First-principles data

transition state of the gas-phase protolysis PtH(CH3)(cod) + H2 → PtH2(cod) + CH4, singlet path, step 2 of 2; cod: 1,5-cyclooctadiene; ωB97X-D3(BJ); magnitude of the imaginary wavenumber 952 cm-1; platinum–hydrogen interatomic distance for the additional bond joining the reactants 1.61 angstrom; Pt-H MBO (additional reactant–reactant bond) 0.57; total Hirshfeld charge of the reactant 1 fragment 0.10 e
Si(CH₃)₄ + CH₃OH → Si(CH₃)₃(OCH₃) + CH₄ TS (protolysis, gas phase), singlet path; ωB97X-D3(BJ); magnitude of the imaginary wavenumber 805 cm-1; total Hirshfeld charge of the reactant 1 fragment -0.14 e
the transition state of the gas-phase protolysis Ta(CH3)3(NH2)Cl + NH3 → Ta(CH3)3(NH2)2 + HCl, singlet path; ωB97X-D3(BJ); magnitude of the imaginary wavenumber 532 cm-1; total Hirshfeld charge of the reactant 1 fragment -0.07 e
the transition state of the gas-phase ligand exchange BBr3 + SiCl4 → BBr2Cl + SiBrCl3, singlet path; ωB97X-D3(BJ); magnitude of the imaginary wavenumber 79 cm-1; total Hirshfeld charge of the reactant 1 fragment -0.09 e
SiHCl(OH)₂ + H₂O → SiH(OH)₃ + HCl TS (protolysis, gas phase), singlet path; ωB97X-D3(BJ); magnitude of the imaginary wavenumber 100 cm-1; total Hirshfeld charge of the reactant 1 fragment -0.29 e
transition state of the first step in aqueous-phase Sc-N cleavage of the ScN model compound Sc(OH)₂(H₂O)-NHSc(OH)₂(H₂O) by F⁻, 3 further explicit waters, etchant at 1 mol/L, a path on which the metal first binds the new group; at this point: Sc-F forms; B3LYP-D4/C-PCM; magnitude of the imaginary wavenumber 115 cm-1; forming Sc–F bond distance 2.639 angstrom; angle between the forming bond and the leaving-group bond 101 deg
gas-phase transition state of Si(OCH₃)₄ + SiH₃N(CH₃)₂ -> Si(N(CH₃)₂)(OCH₃)₃ + SiH₃OCH₃ (ligand exchange), singlet path, step 1 of 2; ωB97X-D3(BJ); magnitude of the imaginary wavenumber 45 cm-1; total Hirshfeld charge of the reactant 1 fragment -0.08 e
TS for gas-phase protolytic ligand exchange between PtF₆ and (CH₃)₃CNH₂ forming Pt((CH₃)₃CNH)F₅ with release of HF, triplet path; ωB97X-D3(BJ); magnitude of the imaginary wavenumber 220 cm-1; total Hirshfeld charge of the reactant 1 fragment -0.37 e; integrated spin density on the atoms of reactant 1 1.06
second transition state in the aqueous cleavage of the Zr-O bond of ZrF₃-OZr(OH)₃ (a cluster model of ZrO₂) by H₂O₂ (keeping its O-O bond), 3 further explicit waters, etchant at 1 mol/L, a path on which the metal first binds the new group; at this point: H transfer; B3LYP-D4/C-PCM; magnitude of the imaginary wavenumber 527 cm-1
the transition state of the gas-phase silylation MoCp2Cl2 + SiH4 → Mo(SiH3)CpCl2 + CpH, triplet path; ωB97X-D3(BJ); magnitude of the imaginary wavenumber 787 cm-1; molybdenum–hydrogen interatomic distance for the additional bond joining the reactants 1.75 angstrom; Mo-H MBO (additional reactant–reactant bond) 0.35; chlorine–silicon interatomic distance for the additional bond joining the reactants 2.84 angstrom; Cl-Si MBO (additional reactant–reactant bond) 0.14; total Hirshfeld charge of the reactant 1 fragment 0.05 e
transition state of the gas-phase oxidative addition Pt(acac)2 + CH4 → PtH(acac)2(CH3), singlet path, step 1 of 2; acac: acetylacetonate; ωB97X-D3(BJ); magnitude of the imaginary wavenumber 146 cm-1; total Hirshfeld charge of the reactant 1 fragment -0.06 e
second transition structure along the aqueous pathway for H₃O⁺-assisted Si–O scission by HF in SiO₂ modeled as a Si(OSiH₃)₂F-OSiH₃ cluster, 3 further explicit waters, etchant at 1 mol/L, its parts already together, associative path; at this point: H transfer; B3LYP-D4/C-PCM; magnitude of the imaginary wavenumber 479 cm-1